Simulation summary

| crystal | symmetry | system | method | remark | result |
|---|---|---|---|---|---|
| Fe8Co3Pt2Ni3 | Amm2 | +0.8% biaxial strain in the (100) plane | PBEsol | - | theoretical band gap 0.0 eV |
| Al2 Co2 Ge1 | P-3m1 | - | LAK | - | density of states within about 0.2 eV of the Fermi level 0.613 states/eV per atom |
| Ag2ZnSiSe2Te2 | C2 | +1% uniaxial strain along [100] | PET-MAD-S 1.6 (machine-learned potential) | - | volume 27 Å³/atom |
| Ag2 Ba1 Sb1 Zn1 | Imm2 | - | PBEsol | without LO-TO splitting | highest zone-center phonon frequency 183 cm-1 |
| ordered MgTe₀.₂Se₀.₈ | Immm | - | HSE12 | - | theoretical band gap 1.9 eV |
| tellurium tetraiodide | I4₁/amd | +2.4% biaxial strain in the (001) plane | r2SCAN+D3(BJ) | - | volume 44 Å³/atom |
| Al1 Bi1 Mg2 O6 | R3 | +1.6% biaxial strain in the (0001) plane | HSE06 | - | mean electron effective mass 0.42 m_e |
| LaPt4Si | Cmmm | - | v2-sregTM | - | density of states within about 0.2 eV of the Fermi level 0.440 states/eV per atom |
| Fe1 In1 Zr2 | P4/mmm | - | r²SCAN | doubtful: it relaxed to a cell whose proportions differ from the given one's by over 8%; without LO-TO splitting | highest zone-center phonon frequency 204 cm-1 |
| F6 Nb1 Sr1 | Fm-3m | - | SOGGA | - | formation energy -3.3 eV/atom |
| Ba1 O1 Pd1 S2 | Cmcm | - | HSE06 | - | density of states within about 0.2 eV of the Fermi level 0.318 states/eV per atom |
| Be1 Cd5 Te6 | P3m1 | +1.2% biaxial strain in the (11-20) plane | PBEsol | - | theoretical band gap 0.7 eV |